| formula | symmetry | system | method | G₀W₀ margin of the topological class [eV] | E_inv (G0W0, negative for inverted bands) [eV] |
|---|---|---|---|---|---|
| CaPb3S4 | Pm-3m, no. 221 | start: HSE06 | G0W0@HSE06 with spin-orbit coupling | 0.62 | 0.62 |
| CaPb3Se3S | Pm-3m, no. 221 | start: r²SCAN | G0W0's levels and their symmetry (from r²SCAN, with HSE06's spin-orbit coupling) | 0.33 | 0.33 |